First-principles data

crystal & symmetry & case & measured & theory & remark & result \\
\hline
ordered WS$_{0.5}$Se$_{1.5}$ & #2 & neutral vacant selenium site (VSe) (site 3 of 3), 24-atom cell, from the pure elements & - & PBE+D3(BJ) & - & defect formation enthalpy ΔH$_{f}$ 3.01 eV \\
monoclinic CoSb$_{2}$(001) slab & #14 & 5.8 Å film & - & r²SCAN & doubtful: it includes the strain energy of another functional's geometry & specific surface energy 0.84 J m-2 \\
Mn2CoNi & P4/mmm & - & - & GGA-PBEsol & - & E$_{form}$ 0.04 eV/atom \\
Ba$_{2}$SrTi$_{3}$O$_{9}$ & #6 & neutral titanium-on-barium antisite defect (TiBa) (site 2 of 2), 30-atom cell, from the pure elements & - & r²SCAN & - & defect formation enthalpy ΔH$_{f}$ 3.05 eV \\
CoNiCuAl & #119 & neutral vacant nickel site (VNi), 32-atom cell & - & GGA-PBEsol & - & average nearest-neighbor outward relaxation at the defect site -0.013 angstrom; greatest distance moved by any host atom 0.038 angstrom \\
ordered LiFeSTe$_{0.25}$Se$_{0.75}$ & #156 & - & - & GGA-PBEsol & doubtful: it includes the strain energy of another functional's geometry & E$_{mix}$ (ref. LiFeSSe and LiFeSTe, both P3m1) -3.052 meV/atom \\
hcp Ni(10$\bar{1}$0) slab & - & 12.9 Å film & Ni (Fm-3m): mean surface energy 2.28 J/m² (solid-vapor surface) & WC & doubtful: it includes the strain energy of another functional's geometry & specific surface energy 2.32 J m-2 \\
Fe$_{2}$O$_{3}$ & #167 & - & saturation moment per atom 0.002 μB (α (hematite), in a saturating field, along perpendicular to [111], weak ferromagnetic moment of canted antiferromagnet) & HSEsol & - & net magnetization 0.40 Bohr magnetons per atom \\